Simulation summary

Sc3BiSe4TeS (Cm) by rev-vdW-DF2 -> atomic volume 25.7 A^3/atom
Y2Co4GaGe3 (C222), Al substituting for Ge (4-fold site), 1 in 9 by GAM (remark: doubtful: it includes the strain energy of another functional's geometry) -> substitution energy E_sub 0.20 eV
Mn3Rh2Pt(10-10) surface (P-3m1), t_film = 7.4 Å by DFT (PBEsol) -> work function φ 4.44 eV
SrMg2CrN4 (Pmn21), O(N) (site 1 of 3), 1 out of 16 by DFT (PBEsol) -> substitution energy E_sub -2.54 eV
Nb4InB2P (P-6m2) by PET-OMAD-S (machine-learned potential) -> E_form -0.64 eV/atom
InAl6N7 (Imm2), Mg substituting for Al (site 2 of 3), 8.33% Mg by DFT (PBEsol) (remark: doubtful: the moment doesn't fit the electron count, so bands are partly filled on this k-mesh) -> net spin magnetic moment per cell 0.875 μB, largest atomic spin magnetic moment 0.156 μB
Ag2Al6As3PTe4 (Fmm2) by PET-OMat-S (machine-learned potential) -> bulk modulus B 54 GPa
fergusonite GdTaO4(010) surface (C2/c), t_film = 5.5 Å by DFT (PBEsol) -> largest atomic spin magnetic moment 6.833 μB
YSnSe2O (Cmme), Gd(Y), 1 out of 6 by rVV10 -> a-axis lattice constant 5.535 angstrom, unit-cell edge length b 5.575 angstrom, c-axis lattice parameter 15.15 angstrom, mean dopant–neighbour distance over the 4 closest atoms 2.303 angstrom, volume change per atom 0.201 %
ScRhCu2(100) surface (I4/mmm), t_film = 7.3 Å by DFT-LDA -> surface energy per unit area 2.40 J/m2
FeSi-type CoSi, Fe(Si), 1 out of 16 by r2SCAN meta-GGA -> substitution energy E_sub 1.50 eV
rocksalt SrS by DFT (PBEsol) -> direction-averaged optical dielectric constant 4.848, directionally averaged long-wavelength refractive index 2.202, extraordinary minus ordinary refractive index 0.000; vs measured: electronic permittivity = 4.4 (rock-salt), refractive index = 2.107 (at 589 nm, 298 K)
ordered BaVNiAs0.5P1.5 (C2) by SOGGA (remark: doubtful: it includes the strain energy of another functional's geometry) -> mixing energy relative to BaVNiP2 and BaVNiAs2 in the I-4m2 structure 1.630 meV per atom
MgW4Ir5 (P4/mmm) by PET-OMAD-S (machine-learned potential) -> Hill shear modulus 147.0 GPa, Hill Young's modulus EH 371.7 GPa, c11 543.4 GPa, c12 102.2 GPa, c13 183.2 GPa, c33 357.1 GPa
LiPdH(110) surface (P4/mmm), t_film = 9.7 Å by r2SCAN+SOC (remark: doubtful: it includes the strain energy of another functional's geometry) -> surface energy per unit area 0.95 J/m2
Rb2AgNbS4, thin film exposing the (010) face, ~14 Å thick, outermost S replaced by Se by DFT (PBEsol) -> computed smallest direct gap 1.525 eV
KPbIrH6 (P3m1) by optB86b-vdW (remark: doubtful: it includes the strain energy of another functional's geometry) -> E_form -0.14 eV/atom
Ba2Zn4AlSn3 (C222), Ni(Zn) (site 2 of 3), 1 out of 12 by SevenNet-0 (machine-learned potential) -> substitution energy E_sub 0.02 eV
Ge2Si (C2), (001) surface, 12.1 Å film, hydrogen-capped by HSE06 hybrid DFT -> E_vac − E_VBM 5.41 eV
Ta2W3S5Se5 (Cm) by optB88-vdW -> near-Fermi-level density of states (DOS, window half-width ≈ 0.4 eV) 0.257 states/eV per atom
ordered Ga0.75Al0.25P0.5Sb0.5 (Pm), Ge(Ga) (site 3 of 3), 1 out of 12 by HSE06 hybrid DFT -> computed maximum gap around the Fermi energy 0.278 eV, computed HOMO-LUMO gap 0.000 eV
Mg2YNi(001) surface (Cmcm), t_film = 12.3 Å by DFT-LDA -> near-Fermi-level density of states (DOS, window half-width ≈ 0.2 eV) 0.572 states/eV per atom
ordered Rb2K0.5Na0.5As (P-6m2) by DFT-LDA (remark: doubtful: it includes the strain energy of another functional's geometry) -> E_form -0.44 eV/atom
K2SCl6 (C2/m) by DFT (PBEsol) (remark: doubtful) -> directionally averaged hole effective mass (harmonic mean) 1.849 m0